The (001) surface of Nb1 P1 Ru1 (space group Pnma, #62) (14.3 Å thick) was studied in PET-OMat-S (machine-learned potential), where its surface energy per unit area equals 2.40 J/m2.
The (001) surface of Al9 Nb1 Ti2 (space group Immm, #71) (11.5 Å thick) was studied in DFT (PBEsol), where its surface energy per unit area equals 1.99 J/m2.
The (11-20) surface of ZrTiAs2 (space group P-3m1) (9.2 Å film) was studied in SG4 (remark: doubtful: it includes the strain energy of another functional's geometry), where its surface energy per unit area equals 1.67 J/m2.
The (112̄0) surface of Cr1 Cs1 Te2 (space group R3̄m, #166) (8.3 Å thick) was studied in DFT-LDA (remark: doubtful: it includes the strain energy of another functional's geometry), where its surface energy per unit area equals 0.44 J/m2.
Within WC, the (112̄0) surface of Au2 Ba1 Ga2 Hf1 (space group P6̄m2, #187) (4.4 Å thick) (remark: doubtful: it includes the strain energy of another functional's geometry) is found to have a surface energy per unit area of 1.32 J/m2.
Within HSE03, the (100) surface of Br4 In1 K3 (space group I4/mmm, #139) (13.1 Å thick) (remark: doubtful: it includes the strain energy of another functional's geometry) is found to have a surface energy per unit area of 0.09 J/m2.
Within DFT-LDA, the (100) surface of Ag2 Se3 Si1 (space group Cmc2₁, #36) (12.0 Å thick) (remark: doubtful: it includes the strain energy of another functional's geometry) is found to have a surface energy per unit area of 0.19 J/m2.
Within HSE06 hybrid DFT, the (100) surface of Mn4Co3Ni (space group I4/mmm) (6.0 Å film) (remark: doubtful: it includes the strain energy of another functional's geometry) is found to have a surface energy per unit area of 1.37 J/m2.
Within r2SCAN meta-GGA, the (112̄0) surface of Mo4 Nb1 Ta2 Ti1 (space group R3̄m, #166) (6.8 Å thick) is found to have a surface energy per unit area of 2.75 J/m2.
Within r2SCAN meta-GGA, the (110) surface of Hf3ZrC4 (space group P4/mmm) (4.6 Å film) is found to have a surface energy per unit area of 1.90 J/m2.
Within SevenNet-l3i5 (machine-learned potential), the (001) surface of rock-salt ScAs (space group Fm-3m) (8.1 Å film) is found to have a surface energy per unit area of 0.61 J/m2.
The (001) surface of B1 N1 Ti2 (space group Cmcm, #63) (9.0 Å thick) was studied in r2SCAN meta-GGA, where its surface energy per unit area equals 2.95 J/m2.
The (101) surface of Ti2Cr (space group I4/mmm) (8.7 Å film) was studied in PET-OMat-S (machine-learned potential), where its surface energy per unit area equals 2.31 J/m2.
Within mBEEF, the (101) surface of Ni5 Pt1 (space group P4/mmm, #123) (12.5 Å thick) (remark: doubtful: it includes the strain energy of another functional's geometry) is found to have a surface energy per unit area of 1.58 J/m2.
Within HSE06 hybrid DFT, the (112̄0) surface of Li1 Nb1 O2 (space group R3m, #160) (7.2 Å thick) is found to have a surface energy per unit area of 2.38 J/m2.
Within SevenNet-0 (machine-learned potential), the (001) surface of Nb1 O2 (space group P2₁/c, #14) (5.1 Å thick) is found to have a surface energy per unit area of 0.89 J/m2.
Within MS-PBEl, the (112̄0) surface of I1 K1 O6 Pt1 (space group P312, #149) (5.2 Å thick) (remark: doubtful: it includes the strain energy of another functional's geometry) is found to have a surface energy per unit area of 0.72 J/m2.
The (100) surface of RbZnInAs2 (space group C2/m) (6.7 Å film) was studied in r2SCAN+D4+SOC (remark: doubtful: it includes the strain energy of another functional's geometry), where its surface energy per unit area equals 0.43 J/m2.
The (110) surface of CoCuAl2 (space group Fm-3m) (10.2 Å film) was studied in DFT-LDA (remark: doubtful: it includes the strain energy of another functional's geometry), where its surface energy per unit area equals 1.75 J/m2.
The (100) surface of Ba1 Co1 Mn1 P2 (space group I4̄m2, #119) (5.7 Å thick) was studied in r2SCAN meta-GGA (remark: doubtful), where its surface energy per unit area equals 1.09 J/m2.
Within HSE06 hybrid DFT, the (100) surface of InGa2P3 (space group C2) (5.9 Å film) is found to have a surface energy per unit area of 0.83 J/m2.
The (010) surface of O1 S2 Yb2 (space group P2₁/c, #14) (13.4 Å thick) was studied in DFT (PBEsol), where its surface energy per unit area equals 1.26 J/m2.
Within SG4, the (110) surface of Cu4 Pd5 W1 (space group P4/mmm, #123) (7.9 Å thick) (remark: doubtful: it includes the strain energy of another functional's geometry) is found to have a surface energy per unit area of 2.08 J/m2.
The (110) surface of ordered Cs₀.₈K₀.₂Au (space group P4/mmm, #123) (5.9 Å thick) was studied in WC, where its surface energy per unit area equals 0.23 J/m2.